(110) Zn4Ag surface in I4/m, d_slab = 13.0 Å
functional: HSE06
work function φ: 4.1 eV

Rh, (001) thin film, roughly 9 angstroms thick
functional: PBEsol
work function φ: 5.2 eV

Au4Nb, (0001) thin film, ≈12-Å-thick layer, film plane {111} in the underlying cubic frame, outermost Au exchanged for Ag
functional: WC
work function φ: 4.5 eV

(0001) Fe3As surface in P63/mmc, d_slab = 8.4 Å
functional: r2SCAN+rVV10
work function φ: 4.5 eV

BaPdP in P-6m2, (11-20) surface, 6.2 Å film
functional: optB88-vdW
work function φ: 3.0 eV

(010) Al2GaCuRh2Hf3 surface in Amm2, d_slab = 6.2 Å
functional: LDA
work function φ: 4.0 eV

(10-10) Ga3AuLa3Ge2 surface in P-62m, d_slab = 18.9 Å
functional: r²SCAN
work function φ: 2.5 eV

Pt4NiCu5, (100) film, about 13 Å thick (on the ordered crystal's own axes), with Ag for the outermost Cu
functional: HSE06
remark: doubtful
work function φ: 4.7 eV

LaAg5Zn7 in C2, (100) surface, 9.1 Å film
functional: r²SCAN
work function φ: 4.1 eV

(001) V2WO6 surface in P42/mnm, d_slab = 12.9 Å
functional: PBEsol
work function φ: 3.8 eV

(100) AlRhHf surface in Pnma, d_slab = 12.6 Å
functional: r²SCAN
work function φ: 3.2 eV

(10-10) Cu4Pd7Ti surface in P-3m1, d_slab = 11.1 Å
functional: r²SCAN
remark: doubtful: the cell's symmetry or starting geometry may have kept it from a lower structure
work function φ: 4.8 eV

La3Ti2N6 in I4/mmm, (101) surface, 3.9 Å film
functional: PBEsol
work function φ: 4.2 eV

(010) W2Ti2C3 surface in C2/m, d_slab = 7.6 Å
functional: HSE06
work function φ: 3.6 eV

(110) PdIr4Nb5 surface in P4/mmm, d_slab = 4.0 Å
functional: r²SCAN
work function φ: 4.2 eV

(001) CoZr2Si2 surface in C2/m, d_slab = 8.2 Å
functional: WC
work function φ: 3.1 eV

(110) Pt3Mo surface in Pmmm, d_slab = 6.8 Å
functional: HSEsol
work function φ: 5.5 eV

(11-20) GaNiPtSc surface in P-6m2, d_slab = 4.1 Å
functional: r²SCAN
work function φ: 4.4 eV

Au2AgZn, (110) film, about 10 Å thick, with In for the outermost Ag
functional: r²SCAN
work function φ: 4.6 eV

(101) CeSbTe surface in P4/nmm, d_slab = 7.8 Å
functional: r²SCAN
work function φ: 4.7 eV

ScTa2Ru in Immm, (100) surface, 9.5 Å film
functional: LDA
work function φ: 3.8 eV

(100) GaMgSrGe2 surface in I-4m2, d_slab = 4.3 Å
functional: PBEsol
work function φ: 3.5 eV

(0001) GaRh2Sc4 surface in R-3m, d_slab = 14.5 Å
functional: r²SCAN
work function φ: 2.8 eV

ZrYGe, (100) thin film, ~8 Å thick, indexed on the ordered crystal's axes, outermost Y replaced by La
functional: r²SCAN
work function φ: 3.1 eV

WPtAu in P4/nmm, (100) surface, 5.5 Å film
functional: r2SCAN+SOC
work function φ: 5.0 eV

(110) GaGe2Bi surface in I-42d, d_slab = 10.6 Å
functional: HSE06
work function φ: 4.2 eV

(001) AuO surface in C2/c, d_slab = 7.7 Å
functional: HSE06
work function φ: 5.9 eV

In2Hf5, (100) thin film, ≈13-Å-thick layer, film plane {211} in the underlying cubic frame, outermost Hf exchanged for Sc
functional: HSEsol+SOC
work function φ: 3.3 eV

(110) Al5CuIr4 surface in P4/mmm, d_slab = 4.2 Å
functional: r²SCAN
work function φ: 5.0 eV

(110) Al5NiPd4 surface in P4/mmm, d_slab = 4.2 Å
functional: r2SCAN+rVV10
work function φ: 4.9 eV

(101) Ru4WV5 surface in P4/mmm, d_slab = 11.7 Å
functional: r2SCAN+SOC
work function φ: 4.0 eV

(010) RhSc3 surface in Pnma, d_slab = 4.2 Å
functional: PBEsol
work function φ: 2.8 eV